Calculated properties

Q: What does DFT-PBEsol give for ordered LaAs0.5P0.5 (space group #123)?
A: The calculated E_gap is 0.0 eV.

Q: What does optB88-vdW give for AuCu2Zn (space group #119) (remark: doubtful: it includes the strain energy of another functional's geometry)?
A: The formation energy is -0.1 eV/atom.

Task: estimate the AM05 result for the (001) surface of AuAg (space group Pmma) (10.0 Å film).
Answer: average DOS within approximately ±0.2 eV of the Fermi level 0.271 states/eV per atom

Task: estimate the DFT (LDA) result for the (100) surface of La2ScTe2S2 (space group #139) (film 4.8 angstroms in thickness).
Answer: work function 3.8 eV

Task: estimate the hybrid DFT (HSE06) result for the (010) surface of cobaltite (CoAsS) (film 11.0 angstroms in thickness).
Answer: calculated E_gap 1.0 eV
Measurements on bulk CoAsS (cobaltite, Pca21) find a band gap of 0.6 eV (298 K).

Task: estimate the DFT-PBEsol result for Pd6Au5In (space group #71).
Answer: Debye temperature from elastic constants 225.8 K

Task: estimate the hybrid DFT (HSE06) result for the (100) surface of CaPdAlSi2 (space group #119) (film 6.1 angstroms in thickness) (remark: doubtful).
Answer: average DOS within approximately ±0.2 eV of the Fermi level 0.382 states/eV per atom

Q: What does SevenNet-l3i5 (machine-learned potential) give for the (11-20) surface of RbLiGeF6 (space group #149) (film 10.4 angstroms in thickness)?
A: The surface energy σ is 0.6 J m⁻².

Task: estimate the DFT (LDA) result for the (001) surface of TiPd2 (space group #139) (film 17.2 angstroms in thickness).
Answer: average DOS within approximately ±0.2 eV of the Fermi level 0.876 states/eV per atom

Task: estimate the HISS result for the (101) surface of VWSn (space group #139) (film 6.2 angstroms in thickness).
Answer: calculated E_gap 0.0 eV

Q: What does hybrid DFT (HSE06) give for BaMg2AgGa (space group #107)?
A: The calculated E_gap is 0.0 eV.

Q: What does DFT (r2SCAN) give for the (11-20) surface of ZnGa4As4S (space group R3m) (4.0 Å film)?
A: The calculated E_gap is 2.0 eV.

Q: What does DFT-PBEsol give for Mg5Pt2 (space group C2/c)?
A: The formation energy is -0.6 eV/atom.

Task: estimate the MACE-MPA-0 (machine-learned potential) result for CsBeBr3 (space group #36) (remark: without LO-TO splitting).
Answer: highest Γ-point phonon frequency 514 1/cm

Q: What does BLYP give for Ag_Se^{0} in SrScAgSeTe2 (space group #63) (36-atom host supercell, chemical potentials taken from the elemental phases)?
A: The E_f is 2.8 eV.

Task: estimate the hybrid DFT (HSE06) result for In2AlAs2Sb (space group #119).
Answer: unit cell dimension a 4.320 Å, lattice constant c 18.29 Å, mass density 5.139 g/cm3, mean nearest-neighbour (NN) spacing 2.605 Å and shortest nearest-neighbor distance 2.516 Å